formula, space group, method, ΔH_f [eV/atom]
cesium bismuth selenide CsBiSe₂, No. 14, r2SCAN+rVV10, -0.9
C14 Laves phase KAu₂, -, r²SCAN, -0.3
TmMg3, R-3m, PBE, 0.0
Fe-Pd compound FePd, No. 166, r²SCAN, 0.0